Simulation summary

Formula, Symmetry, Case, Method, Remark, Result
rhombohedral LaCuO3, -, -, DFT (r2SCAN), -, DOS near EF (about ±0.2 eV) 0.258 states/eV per atom
ReMoO6, P4/mmm, -1% isotropic strain within the (001) plane, DFT (r2SCAN), -, DOS near EF (about ±0.2 eV) 0.153 states/eV per atom; E_strained − E_unstrained 5.462 meV atom⁻¹; half-trace of the in-plane stress tensor (compression negative) -6.946 GPa
Hf2Ti2CN3, Cm, -, DFT (r2SCAN), -, DOS near EF (about ±0.2 eV) 0.349 states/eV per atom
W3Ge2Si4, Cm, +2.25% isotropic strain within the (100) plane, optB86b-vdW, doubtful, DOS near EF (about ±0.2 eV) 0.141 states/eV per atom
Ga3PAsSb, P3m1, -, DFT-PBEsol, doubtful, DOS near EF (about ±0.2 eV) 0.032 states/eV per atom
BaCuP, P63/mmc, -, DFT-PBE, -, DOS near EF (about ±0.2 eV) 0.152 states/eV per atom
PdNb2S3Se3, Cm, +0.8% uniaxial strain parallel to [010], PBE+D3(BJ), -, DOS near EF (about ±0.2 eV) 0.170 states/eV per atom; E_strained − E_unstrained 0.503 meV atom⁻¹; applied uniaxial stress (σ > 0 for tension) 1.262 GPa
SiGe, I-4m2, -, DFT-PBE, -, DOS near EF (about ±0.2 eV) 0.360 states/eV per atom